Relaxed structures from a DFT study of Hf on Y's site next to Si on Y's site in Y2O3 (Ia-3); on the Y site with 6 O at 2.25 to 2.33 Å and the Y site with 6 O at 2.28 Å

They can include metastable forms, forms that only their symmetry keeps from distorting, and reference structures, such as a clean host or a free molecule. Many lattices were held, and may come from another functional. Learned potentials proposed many of the starting structures, and made any amorphous part.

A supercell with the defect (1 Hf, 96 O, 1 Si and 62 Y atoms, charge -2), relaxed in r2SCAN:
160
Lattice="0 -10.6089 -10.6089 -10.6089 10.6089 0 10.6089 0 -10.6089" pbc="T T T"
O 6.784 -6.683 -20.182
O 9.512 -9.206 -19.805
O 1.276 -0.933 -19.742
Y 7.608 -5.3 -18.572
Y -2.326 -0.005 -18.531
Y 5.268 -2.63 -18.268
Y 0.013 2.643 -18.253
O 9.223 -6.359 -17.418
O 3.918 -4.252 -17.414
O 1.372 1.045 -17.386
O 6.343 -6.801 -17.297
O 1.03 -3.81 -17.281
O -1.042 -1.496 -17.284
O 6.769 -3.926 -16.978
O 3.789 -1.373 -16.972
O -1.496 1.373 -16.938
Y 7.943 -7.611 -15.899
Y 0.027 -5.366 -15.858
Y 5.295 -5.331 -15.907
Y 2.652 -3.004 -15.913
Y -2.637 -2.332 -15.898
Y 0.001 0.003 -15.906
Y 5.294 0.003 -15.917
Y 2.647 2.315 -15.906
O 3.799 -6.73 -14.852
O -1.476 -3.944 -14.863
O 9.112 -3.906 -14.885
O 1.501 -1.381 -14.869
O -3.808 1.362 -14.871
O 4.264 -3.823 -14.54
O -4.237 -1.505 -14.54
O 6.321 -1.495 -14.538
O 1.044 1.489 -14.528
O -1.04 3.812 -14.536
O 3.95 -9.701 -14.414
O 6.682 -6.335 -14.426
O 1.394 -4.261 -14.407
O -1.359 -1.06 -14.414
O 3.925 1.044 -14.406
Y 0.008 -2.672 -13.6
Y 5.269 -8.013 -13.515
Y -2.964 0.005 -13.256
Y 2.309 -0.001 -13.259
Y 7.589 -0.023 -13.26
Y -2.304 5.32 -13.273
Y -2.29 -5.349 -13.24
Y 3.021 -5.323 -13.246
Y 0.107 -8.137 -12.874
Y 5.298 -2.658 -12.915
Y -5.321 -2.63 -12.937
Si -7.502 0.567 -12.893
Y 0.014 2.664 -12.916
O -6.782 -0.967 -12.267
O 1.42 -6.427 -12.138
O -3.948 -4.255 -12.11
O 6.693 -4.237 -12.099
O 3.927 -1.032 -12.101
O -1.318 1.037 -12.113
O 1.396 4.267 -12.096
O 4.352 -6.671 -11.991
O -1.042 -3.837 -11.99
O 1.051 -1.497 -11.992
O -4.092 1.539 -11.999
O 6.358 1.5 -11.974
O 4.263 3.828 -11.978
O -1.061 6.776 -12.011
O -3.855 -1.36 -11.679
O 1.52 1.384 -11.652
O -1.462 3.941 -11.656
O -1.472 -6.76 -11.64
O 3.818 -3.899 -11.647
O 6.779 -1.38 -11.645
O 1.054 -9.073 -10.948
Y 2.746 -7.712 -10.674
Y -8.052 -2.217 -10.685
Y -5.391 0.157 -10.723
Y 0.026 -5.367 -10.622
Y -5.322 -5.277 -10.611
Y -2.664 -2.986 -10.635
Y 2.649 -2.311 -10.606
Y 0.019 0 -10.606
Y 5.295 -0.001 -10.599
Hf 10.546 -0.021 -10.564
Y -2.606 2.334 -10.593
Y 7.96 2.284 -10.584
Y 2.648 3.008 -10.601
Y -5.287 5.331 -10.587
Y 0.013 5.342 -10.637
Y -2.627 7.627 -10.631
O 1.492 -3.934 -9.597
O -1.487 -1.382 -9.616
O 3.802 1.38 -9.56
O 1.505 6.741 -9.568
O -1.495 9.275 -9.564
O -3.774 3.957 -9.542
O -6.767 1.405 -9.438
O -6.436 -1.469 -9.295
O 1.035 -6.754 -9.194
O -4.269 -3.799 -9.245
O 4.271 -1.503 -9.236
O -1.009 1.484 -9.241
O 1.031 3.836 -9.239
O -4.213 6.827 -9.219
O -1.389 -4.276 -9.144
O 1.384 -1.063 -9.114
O 6.655 1.038 -9.089
O -3.927 1.087 -9.146
O -6.66 4.251 -9.13
O 3.92 4.274 -9.116
O -1.355 6.375 -9.116
Y -0.015 -2.668 -8.312
Y -5.276 2.666 -8.273
Y 5.285 2.654 -8.29
Y 0.003 7.969 -8.297
Y 2.306 -5.328 -7.983
Y -7.63 0.026 -7.966
Y -2.339 -0.006 -7.994
Y 2.298 5.324 -7.961
Y 2.999 -0.014 -7.943
Y -2.964 5.315 -7.938
Y 0.005 2.642 -7.605
Y -5.302 7.938 -7.609
O 1.381 1.034 -6.86
O -3.972 -1.036 -6.821
O -1.352 4.27 -6.772
O -6.664 6.32 -6.819
O -3.921 9.532 -6.789
O 1.034 -3.859 -6.726
O -1.117 -1.51 -6.742
O 4.266 1.476 -6.668
O -4.229 3.822 -6.66
O -6.346 1.509 -6.647
O 3.831 -1.4 -6.363
O -1.563 1.384 -6.427
O 1.534 3.933 -6.375
O -9.121 3.913 -6.338
O -3.802 6.676 -6.334
Y -0.003 -5.293 -5.307
Y -2.666 -2.306 -5.33
Y -0.007 0.014 -5.303
Y 2.587 2.274 -5.272
Y -2.622 2.984 -5.279
Y -5.3 5.302 -5.3
Y -7.99 7.61 -5.32
Y -5.289 10.583 -5.321
O 1.263 -1.548 -4.549
O -6.799 3.926 -4.251
O -3.819 1.376 -4.248
O 0.75 1.778 -4.223
O -1.082 3.827 -3.864
O -6.339 6.794 -3.932
O -1.442 -1.014 -3.836
O -3.939 4.256 -3.793
O -9.234 6.328 -3.792
Y 0.016 -2.54 -3.02
Y -5.304 2.657 -2.988
Y -7.611 5.324 -2.66
O -1.373 0.857 -1.381
O -9.917 9.089 -1.128
O -6.832 6.745 -1.049
